First-principles data

formula & symmetry & functional & result \\
\hline
NpO2(IO3) & Pna21, orthorhombic & r2SCAN shifted to the HSE06 gap & photon energy hν at the 10 per micron onset of direct absorption 6.18 eV \\
K2MoF5 & C2/c, monoclinic & r2SCAN+U shifted to the HSE06 gap & photon energy hν at the 10 per micron onset of direct absorption 5.14 eV \\
C9H14EuN3O10S3 & P-1, triclinic & r2SCAN+rVV10 shifted to the HSE06 gap & photon energy hν at the 10 per micron onset of direct absorption 5.52 eV \\
SbAsSe3 & P21/m & r2SCAN+rVV10 shifted to the HSE06 gap & photon energy hν at the 10 per micron onset of direct absorption 1.27 eV \\
TlRu(PO4)2 & R-3, rhombohedral & r2SCAN shifted to the HSE06 gap & photon energy hν at the 10 per micron onset of direct absorption 1.85 eV \\
BaBiTe2F & P4/nmm, tetragonal & r2SCAN shifted to the HSE06 gap + SOC & photon energy hν at the 10 per micron onset of direct absorption 0.82 eV \\
Gd7RuI12 & R-3, rhombohedral & r2SCAN+rVV10 shifted to the HSE06 gap & photon energy hν at the 10 per micron onset of direct absorption 0.91 eV \\
NaVP2Se6 & C2, monoclinic & r2SCAN+rVV10 shifted to the HSE06 gap & photon energy hν at the 10 per micron onset of direct absorption 2.84 eV \\
CH7CuN9 & C2/c, monoclinic & r2SCAN+rVV10 shifted to the HSE06 gap & photon energy hν at the 10 per micron onset of direct absorption 6.04 eV \\
LaO(O2) & Cmcm, orthorhombic & r2SCAN shifted to the HSE06 gap & photon energy hν at the 10 per micron onset of direct absorption 2.15 eV; optical absorption coefficient for vertical transitions at a wavelength of 589 nm 9.6 per μm; theoretical maximum power conversion efficiency of a 0.5 μm thick solar cell from direct absorption 23.1 % \\
Rb2Sc2US6 & C2/m, monoclinic & r2SCAN+rVV10 shifted to the HSE06 gap & photon energy hν at the 10 per micron onset of direct absorption 4.51 eV \\
RbCuPaS3 & Cmcm, orthorhombic & r2SCAN+rVV10 shifted to the HSE06 gap & photon energy hν at the 10 per micron onset of direct absorption 3.97 eV \\
Cs2Cu(SeO3)2 & C2/m, monoclinic & r2SCAN shifted to the HSE06 gap & photon energy hν at the 10 per micron onset of direct absorption 3.93 eV \\
Ca2FeTaO6 & P21/m & r2SCAN+U shifted to the HSE06 gap & photon energy hν at the 10 per micron onset of direct absorption 4.43 eV \\
BaPbIn2Br6 & R3, rhombohedral & r2SCAN+rVV10 shifted to the HSE06 gap & photon energy hν at the 10 per micron onset of direct absorption 3.84 eV \\
BaRhH3 & C2221, orthorhombic & r2SCAN shifted to the HSE06 gap & photon energy hν at the 10 per micron onset of direct absorption 1.93 eV; optical absorption coefficient for vertical transitions at a wavelength of 589 nm 18 per μm \\
Sn2(SO4)3 & P-1, triclinic & r2SCAN shifted to the HSE06 gap & photon energy hν at the 10 per micron onset of direct absorption 6.14 eV \\
MnNpO4(OH)2 & P-1, triclinic & r2SCAN shifted to the HSE06 gap & photon energy hν at the 10 per micron onset of direct absorption 2.98 eV \\
Cs3Rh2H9 & P63/mmc, hexagonal & r2SCAN shifted to the HSE06 gap & photon energy hν at the 10 per micron onset of direct absorption 4.20 eV \\
C14H18Ag2I4N2 & P-1 & r2SCAN+rVV10 shifted to the HSE06 gap & photon energy hν at the 10 per micron onset of direct absorption 3.57 eV \\
NiMoO(PO4)2 & Pnma, orthorhombic & r2SCAN+U shifted to the HSE06 gap & photon energy hν at the 10 per micron onset of direct absorption 2.80 eV \\
C14H12CuN6NiO2 & C2/c, monoclinic & r2SCAN+rVV10 shifted to the HSE06 gap & photon energy hν at the 10 per micron onset of direct absorption 4.96 eV \\
CoSBr & Pmmn, orthorhombic & r2SCAN+rVV10 shifted to the HSE06 gap & photon energy hν at the 10 per micron onset of direct absorption 1.64 eV; optical absorption coefficient for vertical transitions at a wavelength of 589 nm 47 per μm \\
FeV4O12 & P1, triclinic & r2SCAN+U shifted to the HSE06 gap & photon energy hν at the 10 per micron onset of direct absorption 4.25 eV \\
C10H14MnN8O2 & P-1, triclinic & r2SCAN+rVV10 shifted to the HSE06 gap & photon energy hν at the 10 per micron onset of direct absorption 6.47 eV \\
CaCo(SO4)2 & C2/m & r2SCAN+U shifted to the HSE06 gap & photon energy hν at the 10 per micron onset of direct absorption 7.05 eV \\
K2NaMnF6 & I4/mmm & r2SCAN+U shifted to the HSE06 gap & photon energy hν at the 10 per micron onset of direct absorption 7.13 eV \\
C8H8Ag2N4O5S & P-1, triclinic & r2SCAN+rVV10 shifted to the HSE06 gap & photon energy hν at the 10 per micron onset of direct absorption 3.97 eV \\
LaBiOSe2 & P4/nmm, tetragonal & r2SCAN shifted to the HSE06 gap + SOC & photon energy hν at the 10 per micron onset of direct absorption 1.01 eV \\
C30H34Co2N4O8 & P-1, triclinic & r2SCAN+rVV10 shifted to the HSE06 gap & photon energy hν at the 10 per micron onset of direct absorption 4.78 eV \\
C6H4CdN4S2 & P21/m, monoclinic & r2SCAN+rVV10 shifted to the HSE06 gap & photon energy hν at the 10 per micron onset of direct absorption 4.22 eV \\
NiInF6 & P-1, triclinic & r2SCAN+U shifted to the HSE06 gap & photon energy hν at the 10 per micron onset of direct absorption 4.28 eV \\